Computed values

NbAs (space group I41md), free-standing 2.95 nm thick (001) film, 20 atomic layers, unlike faces with the top one Nb-terminated, with 8.3 N atoms/nm² adsorbed in an ordered layer on the top face, 300 K, current along the less conductive in-plane <100> axis / PBEsol + non-self-consistent spin-orbit coupling on rescaled r²SCAN geometries (remark: not checked against measurements) / ballistic Landauer conductance per width 7.47 G₀/nm / Sharvin conductance per unit cross section G_Sh/A 0.198 ×10¹⁵ S/m² / (G_bal/A)/(G_bal/A)_bulk 4.27 / ratio of electrical conductivity to that of the bulk for a common constant relaxation time 3.77
CoSi (space group P213), free-standing 0.62 nm thick (110) film, 12 atomic layers, both faces Si-terminated and cut 0.58 Å above the next Co/Si layer, with 3.7 N atoms/nm² adsorbed in an ordered layer on the top face, 300 K, current along [1-10] / RPBE on rescaled r²SCAN geometries (remark: not checked against measurements; functionals differ widely on its moments) / ballistic Landauer conductance per width 2.32 G₀/nm / Sharvin conductance per unit cross section G_Sh/A 0.286 ×10¹⁵ S/m² / (G_bal/A)/(G_bal/A)_bulk 3.78 / ratio of electrical conductivity to that of the bulk for a common constant relaxation time 3.95 / majority-spin fraction of the ballistic conductance 55 % / ballistic conductance relative to the clean film along the same crystal direction 0.837